Simulation summary

Calculations on Zn on Si's site in diamond cubic Si (Fd-3m) (charge -2, no free-carrier scattering) with PBEsol (partly with r2SCAN force constants) + T-matrix and Boltzmann transport (remark: the same calculation in r2SCAN missed its lab check on dopants that give free carriers) yield a k_L (300 K, defect conc. 1e17 cm⁻³) of 131 W/mK, a κ_lat(300 K) at a defect concentration of 1×10¹⁸ cm⁻³ of 128 W/mK, a lattice thermal conductivity κ_l (300 K, 1e19 defects/cm³) of 114 W/mK, a 300 K lattice thermal conductivity at a defect density of 1E20 cm-3 of 74.9 W/mK and a κ_L at 300 K with 1 × 10²¹ defects/cm³ of 32.7 W/mK. With r2SCAN on HSE06 geometries, we obtain for the F-P pair (F_O–P_Si) in low quartz (O2Si) (+1 charge state, S = 1/2, symmetry close to C1) (remark: this charge is never the stable one) a total fluorine spin population of 0.00 electrons, a total oxygen spin population of 0.42 electrons, a total phosphorus spin population of 0.57 electrons and a total silicon spin population of 0.01 electrons. With LAK on r2SCAN geometries, we obtain for an O atom (bonded to 3 In and 1 Zn; 3.87 Å from the defect) at interstitial H (charge -1; as a hydroxyl; nearest metals Zn at 2.2 Å, Zn at 2.3 Å, In at 2.5 Å, In at 2.6 Å and In at 2.7 Å) in InGaZnO4 (amorphous, quench rate = 270 K/ps) (remark: such values missed their lab check; a learned potential made the glass; metals trap two of the electrons, and in HSE06 such forms are almost never as stable as charge +1; includes a lasting rearrangement of the glass) a ¹⁷O quadrupolar coupling constant C_Q of 1.78 MHz. Calculations on the reaction Si-H* + aniline → Si-NHPh* + H2 on β-Si3N4(0001) surface terminated with 6.0 Si-H and 6.0 NH groups per nm² (1.50 nm² periodic slab, gas held at 10 Pa) with transition-state theory on HSE06-D3(BJ)//r2SCAN+rVV10 (remark: r2SCAN+rVV10 missed its lab check on sticking probabilities) yield a log10 of the net rate per site in s⁻¹ at 150 °C, ignoring competing reactions of -19.5, a log10 of the net rate per site in s⁻¹ at 250 °C, ignoring competing reactions of -15.9, a log10 of the net rate per site in s⁻¹ at 350 °C, ignoring competing reactions of -13.4 and a log10 of the net rate per site in s⁻¹ at 450 °C, ignoring competing reactions of -11.6. With RPBE//rev-vdW-DF2, we obtain for the NH2 adsorbate on the Ru(0001) slab with a pre-existing adlayer of 1.9 Cp rings/nm² (surface cell area 1.59 nm²) (remark: the same calculation in rev-vdW-DF2 missed its lab check on clean surfaces; the clean surface's cell may differ in width) an E_ads − E_ads(clean surface), positive if weaker of 0.22 eV. Calculations on an unsupported (101) nanosheet comprising 8 cationic layers of orthorhombic Pca21-HfO2 (c-axis polarization, 36 Å² cell, 1 H2O added to each surface, 1 H⁺ relocated from the positively poled to the negatively poled surface) with r2SCAN+rVV10 (remark: not checked against measurements) yield a mean d(M–O_2c) at the P⁺ surface of 2.02 Å, an average Bader charge of 2-fold coordinated O on the positive polar surface of -1.28 e, a mean d(M–O_3c) at the P⁺ surface of 2.16 Å, an average Bader charge of 3-fold coordinated O on the positive polar surface of -1.32 e, a mean length of the bonds from OH to its 2 coordinating metal ions at the positive polar termination of 2.20 Å and a mean q_Bader of OH bound to 2 cations (P+ surface) of -0.69 e. With r2SCAN ΔSCF on r2SCAN+rVV10 geometries, we obtain for a C atom (bonded to 3 C and N; C-C 1.52 to 1.53 Å, C-N 1.55 Å) of intact adsorbed SiH2(NHtBu)2 on uncovered (111) face of CoSi2 with a terminal silicon–cobalt–silicon trilayer (at a coverage of 0.91/nm²) (remark: not checked against measurements; at best metastable, as a reacted form is lower) a core-level C 1s binding-energy shift (relative to C bonded to N and 3 C in gaseous SiH2(NHtBu)2, after adding the adsorbate-free surface's work function) of 0.17 eV, an initial-state part of the C 1s shift (relative to C bonded to N and 3 C in gaseous SiH2(NHtBu)2, after adding the adsorbate-free surface's work function) of 1.98 eV and a final-state (screening) part of the C 1s shift (relative to C bonded to N and 3 C in gaseous SiH2(NHtBu)2, after adding the adsorbate-free surface's work function) of -1.81 eV. Calculations on the band of the rock of CH3 bonded to Si (the highest in wavenumber of 3 such; 3 modes per cell) at the reacting site after the step O-H* + SiMe3(NMe2) → O-SiMe3* + HNMe2 on OH-terminated wurtzite ZnO(0001) (5.6 bridging OH nm⁻²) (cell area 1.1 nm²) with GGA-PBEsol (remark: not checked against measurements; the slab has an unscreened polarization field; the product may have lower forms; rough, from few k-points) yield an integrated IR absorption intensity per cell, summed over both in-plane polarisations of 260 km/mol. Calculations on the gas-phase dissociative electron attachment e⁻ + Ga(NMe2) → Ga⁻ + NMe2 with CCSD(T)//ωB97X-D3(BJ) (remark: not checked against measurements; an atom's spin-orbit lowering may be too small) yield a thermodynamic energy threshold E_thr at 0 K of 2.93 eV. With r2SCAN ΔSCF on r2SCAN+rVV10 geometries, we obtain for a C atom (bonded to 2 H and 2 C; one of 2 alike) of intact adsorbed BuNH2 on O(2×1)/Mo(110) with threefold-hollow adsorption at θ_O = 0.5 (at a coverage of 0.89/nm²) (remark: its lab check passed, but had no case like this; the hole is probably overscreened in this small cell) a C 1s core-level binding energy relative to E_F (calibrated against one experimental peak) of 285.10 eV.